Calculated properties

HSE06 hybrid DFT run on c-boron nitride, carbon-oxygen pair (CB–ON), charge -1, spin 1/2, about Cs symmetry, nucleus: N with 4 B at 1.52 to 1.57 Å, 3.53 Å from the atom with the most spin, mean of 2 alike finished: principal component of A(¹⁴N) with the smallest absolute value = 5.67 MHz, principal component of A(¹⁴N) with the second-largest magnitude = 5.71 MHz, ¹⁴N hyperfine A-tensor eigenvalue with the largest absolute value = 7.11 MHz, core spin-polarisation contribution to the ¹⁴N Fermi contact term = -0.27 MHz